r2SCAN+rVV10//rev-vdW-DF2 run on an adlayer of cod on Ru(0001), 1.59 nm² cell, cod: 1,5-cyclooctadiene (remark: not checked against measurements) finished: average E_ads at 0.6 adsorbates/nm², negative for exothermic adsorption = -2.91 eV, average E_ads at 1.3 adsorbates/nm², negative for exothermic adsorption = -2.75 eV, average E_ads at 1.9 adsorbates/nm², negative for exothermic adsorption = -2.63 eV, average E_ads at 3.1 adsorbates/nm², negative for exothermic adsorption = -1.99 eV